{"formula": "monoclinic Cs4Rb4ZnHgBi4", "sg": "C2/m", "xc": "HSE06", "atomic volume [Å³/atom]": 55.1}